Q: What does HSE03 give for Zn4S2SeTe [P1] (ordered P1 structure with 54% unlike-atom pairs) (remark: doubtful: it includes the strain energy of another functional's geometry)?
A: The energy relative to the Cm order is 0.218 meV/atom.

Task: estimate the GFN1-xTB (tight binding) result for In5NP3As [Cc] (ordered Cc structure with 47% unlike-atom pairs).
Answer: energy relative to the Cm order -0.303 meV/atom

Task: estimate the LDA result for GeSiN2O [P1] (ordered P1 structure with 52% unlike-atom pairs).
Answer: energy relative to the Cm order 1.463 meV/atom

Q: What does r²SCAN+D3(BJ) give for ScAlN2 [C2/m]?
A: The energy relative to the Cm order is -17.38 meV/atom.

Task: estimate the GGA-PBE result for Ge2BiSbTe5 [P1] (P1 order with 33% unlike pairs).
Answer: energy relative to the Cm order 0.480 meV/atom

Q: What does GGA-PBE give for SnGeSb2Te5 [P1] (ordered P1 structure with 44% unlike-atom pairs) (remark: doubtful: it includes the strain energy of another functional's geometry)?
A: The energy relative to the Cm order is -0.452 meV/atom.

Q: What does GGA-PBE give for MgZnO2 [Pmc21]?
A: The energy relative to the Cm order is -0.824 meV/atom.

Task: estimate the GGA-PBE result for GaAl2P3 [Cmc21] (ordered Cmc21 structure with 56% unlike-atom pairs).
Answer: energy relative to the Cm order 0.589 meV/atom

Task: estimate the GFN1-xTB (tight binding) result for AlGaAs2 [Cm].
Answer: energy relative to the Cm order 3.324 meV/atom

Q: What does GGA-PBEsol give for SnGe3Se4 [Pm]?
A: The energy relative to the Cm order is -0.189 meV/atom.

Task: estimate the LDA result for Li3PSeS3 [Ama2] (remark: doubtful: it includes the strain energy of another functional's geometry).
Answer: energy relative to the Cm order 2.825 meV/atom

Task: estimate the MACE-MPA-0+D3(BJ) (machine-learned potential) result for Mg2BrCl3 [Pm].
Answer: energy relative to the Cm order -0.285 meV/atom